[PBEsol] TaW3Mo4 (Pmmm), on the lattice of TaV3Mo4: e-ph coupling constant = 0.249, electron mean free path at 300 K = 21.54 nm
[PBEsol] monoclinic intermetallic AgAl3 (C2/c), cell parameters taken from CuAl3: e-ph coupling constant = 0.358, electron mean free path at 300 K = 14.58 nm
[r2SCAN] orthorhombic intermetallic LaYCu2 (Amm2), cell parameters taken from LaYPd2: e-ph coupling constant = 0.675, electron mean free path at 300 K = 3.068 nm
[r2SCAN] Ca2PdCuAl4 (Amm2): e-ph coupling constant = 0.330, electron mean free path at 300 K = 10.28 nm
[r2SCAN] orthorhombic intermetallic Ca2Zn3 (Immm): e-ph coupling constant = 0.393, electron mean free path at 300 K = 7.569 nm
[PBEsol] Zr2CS MAX phase (P63/mmc), +3% biaxial strain in the (10-10) plane: e-ph coupling constant = 0.155, electron mean free path at 300 K = 19.28 nm
[r2SCAN] cubic intermetallic IrCoAl2 (Fm-3m): e-ph coupling constant = 0.111, electron mean free path at 300 K = 74.84 nm
[PBEsol] monoclinic TiMoGe4 (titanium molybdenum germanide) (C2/m), cell parameters taken from VMoGe4: e-ph coupling constant = 0.252, electron mean free path at 300 K = 11.24 nm